| crystal | symmetry | theory | electron effective mass [mₑ] |
|---|---|---|---|
| 8H-barium manganite | P6$_{3}$/mmc, #194 | r2SCAN+U | 2.90 |
| gallium(III) sulfide | P2$_{1}$/c, #14 | r2SCAN meta-GGA | 0.86 |
| potassium barium protactinium oxide K$_{4}$Ba$_{3}$PaO$_{8}$ | C2/m, #12 | r2SCAN meta-GGA | 1.90 |
| Ba$_{4}$YSbO$_{8}$ | Cmmm, #65 | r2SCAN meta-GGA | 0.57 |
| bismuth orthoborate | Pna2$_{1}$, #33 | r2SCAN meta-GGA | 1.10 |
| Na2LiPuBr6 | R3 | r2SCAN+rVV10 | 43.00 |
| SrLaO$_{2}$At | P2$_{1}$/m, #11 | r2SCAN+rVV10 | 0.33 |
| PtSbAs | P213 | r2SCAN meta-GGA | 0.14 |
| aluminum protactinium vanadium oxide AlPaVO$_{6}$ | P312, #149 | r2SCAN meta-GGA | 12.00 |
| Ba4N2ICl | R-3m | r2SCAN+rVV10 | 0.59 |
| RbSm2CuSe4 | Cmcm | r2SCAN+rVV10 | 0.59 |
| Sr$_{3}$Po$_{2}$Se | P$\bar{3}$m1, #164 | r2SCAN+rVV10 | 0.37 |
| MoSI | F$\bar{4}$3m, #216 | r2SCAN meta-GGA | 0.69 |
| SiSb$_{2}$ | Pbam, #55 | r2SCAN+rVV10 | 0.39 |
| strontium silver fluoride Sr$_{2}$AgF$_{8}$ | Immm, #71 | r2SCAN meta-GGA | 5.30 |
| potassium erbium molybdenum oxide KErMo$_{2}$O$_{8}$ | Pbcn, #60 | r2SCAN meta-GGA | 4.30 |
| mercury technetium bromide Hg$_{2}$TcBr$_{8}$ | C2/m, #12 | r2SCAN+rVV10 | 17.00 |
| strontium hafnium sulfide | R3c, #161 | r2SCAN meta-GGA | 0.52 |
| potassium erbium protactinium sulfide K$_{2}$Er$_{2}$PaS$_{6}$ | C2/m, #12 | r2SCAN+rVV10 | 1.40 |
| Cs2Pm2PuS6 | C2/m | r2SCAN+rVV10 | 50.00 |
| yttrium borate | Cmcm, #63 | r2SCAN meta-GGA | 0.81 |
| Tl$_{3}$WO$_{3}$F$_{3}$ | R3, #146 | r2SCAN meta-GGA | 0.84 |
| CuMn$_{2}$Ti$_{3}$(PO$_{4}$)$_{6}$ | P1, #1 | r2SCAN+U | 24.00 |
| ordered Mg$_{0.8}$Cd$_{0.2}$Te | P3m1, #156 | r2SCAN+rVV10 | 0.25 |